First-principles data

| Formula | System | Method | Remark | Result |
|---|---|---|---|---|
| gaseous SnBrI3 | name: bromotriiodotin | r2SCAN-D4//ωB97X-D3(BJ) | not checked against measurements; probably a little low, as the bonds to iodine come out too short | vertical electron affinity 1.86 eV; anion vertical detachment energy 3.15 eV |
| gaseous HfI3 | name: hafnium triiodide | B2GP-PLYP-D3(BJ)//ωB97X-D3(BJ) | not checked against measurements; probably a little low, as the bonds to iodine come out too short | vertical electron affinity 1.20 eV |
| gaseous RuH2 | name: ruthenium dihydride | ωB97M-V//ωB97X-D3(BJ) | not checked against measurements; spin-contaminated | vertical electron affinity 0.46 eV |
| gaseous RuOI | name: iodooxoruthenium | CCSD(T)//ωB97X-D3(BJ) | not checked against measurements; a ground state's spin is unsure; probably a little low, as the bonds to iodine come out too short | vertical electron affinity 2.19 eV |
| gaseous YCl2I | name: dichloroiodoyttrium | ωB97M-V//ωB97X-D3(BJ) | not checked against measurements; probably a little low, as the bonds to iodine come out too short | vertical electron affinity 1.43 eV; anion vertical detachment energy 1.68 eV |
| gaseous NiO | name: nickel monoxide | B2GP-PLYP-D3(BJ)//ωB97X-D3(BJ) | not checked against measurements; spin-contaminated | vertical electron affinity 1.97 eV |
| gaseous MnO2 | name: manganese dioxide | PBE0-D3(BJ)//ωB97X-D3(BJ) | not checked against measurements | vertical electron affinity 2.16 eV; adiabatic electron affinity 2.43 eV |
| gaseous VO(NH2)2 | name: diamidooxovanadium | ωB97M-V//ωB97X-D3(BJ) | not checked against measurements | vertical electron affinity 0.44 eV; adiabatic electron affinity 0.93 eV; anion vertical detachment energy 1.68 eV |
| gaseous Ir(C2H4)2 | name: bis(ethylene)iridium | B2GP-PLYP-D3(BJ)//ωB97X-D3(BJ) | not checked against measurements; includes a large, rough spin-orbit shift | vertical electron affinity 0.97 eV |
| gaseous GaCl2I | name: dichloroiodogallium | B2GP-PLYP-D3(BJ)//ωB97X-D3(BJ) | not checked against measurements; probably a little low, as the bonds to iodine come out too short | vertical electron affinity 0.60 eV; anion vertical detachment energy 3.06 eV |
| gaseous SnFI3 | name: fluorotriiodotin | CCSD(T)//ωB97X-D3(BJ) | not checked against measurements; probably a little low, as the bonds to iodine come out too short | vertical electron affinity 1.57 eV; anion vertical detachment energy 3.11 eV |
| gaseous IrBr | name: iridium monobromide | B2GP-PLYP-D3(BJ)//ωB97X-D3(BJ) | not checked against measurements; includes a large, rough spin-orbit shift | vertical electron affinity 1.75 eV |
| gaseous SiHF | name: fluorosilylene | r2SCAN-D4//ωB97X-D3(BJ) | not checked against measurements | vertical electron affinity 0.87 eV; anion vertical detachment energy 1.04 eV |
| gaseous NiCl2(OMe2) | name: dichloro(dimethyl ether)nickel | B2GP-PLYP-D3(BJ)//ωB97X-D3(BJ) | not checked against measurements | vertical electron affinity 2.38 eV; adiabatic electron affinity (the anion is in loosely held pieces) 2.67 eV; anion vertical detachment energy (the anion is in loosely held pieces) 3.71 eV |
| gaseous MoO(acac)2 | name: bis(acetylacetonato)oxomolybdenum | ωB97M-V//ωB97X-D3(BJ) | not checked against measurements | vertical electron affinity 0.04 eV |
| gaseous NiF | name: nickel monofluoride | PBE0-D3(BJ)//ωB97X-D3(BJ) | not checked against measurements; not a one-electron transition, so may not be a spectrum's first strong band | vertical electron affinity 1.47 eV |
| gaseous HfOI2 | name: diiodooxohafnium | CCSD(T)//ωB97X-D3(BJ) | not checked against measurements; probably a little low, as the bonds to iodine come out too short | vertical electron affinity 2.11 eV; anion vertical detachment energy 2.29 eV |
| gaseous TeI | name: tellurium monoiodide | r2SCAN-D4//ωB97X-D3(BJ) | not checked against measurements; probably a little low, as the bonds to iodine come out too short | vertical electron affinity 2.13 eV; anion vertical detachment energy 2.25 eV |
| gaseous HfI(NMe2)2 | name: bis(dimethylamido)iodohafnium | ωB97M-V//ωB97X-D3(BJ) | not checked against measurements; probably a little low, as the bonds to iodine come out too short | vertical electron affinity 0.38 eV; anion vertical detachment energy 0.65 eV |
| gaseous NiPr | name: isopropylnitrene | CCSD(T)//ωB97X-D3(BJ) | not checked against measurements; spin-contaminated | vertical electron affinity 0.03 eV |
| gaseous TiOI2 | name: diiodooxotitanium | PBE0-D3(BJ)//ωB97X-D3(BJ) | not checked against measurements; probably a little low, as the bonds to iodine come out too short | vertical electron affinity 2.54 eV; anion vertical detachment energy 3.01 eV |
| gaseous WF2(NH2) | name: amidodifluorotungsten | B2GP-PLYP-D3(BJ)//ωB97X-D3(BJ) | not checked against measurements; a ground state's spin is unsure; spin-contaminated | vertical electron affinity 0.41 eV; adiabatic electron affinity 0.73 eV |
| gaseous BBr3 | name: boron tribromide | PBE0-D3(BJ)//ωB97X-D3(BJ) | not checked against measurements | vertical electron affinity 0.42 eV; adiabatic electron affinity 0.96 eV; anion vertical detachment energy 2.00 eV |
| gaseous IrI4 | name: iridium tetraiodide | ωB97M-V//ωB97X-D3(BJ) | not checked against measurements; probably a little low, as the bonds to iodine come out too short | vertical electron affinity 3.54 eV |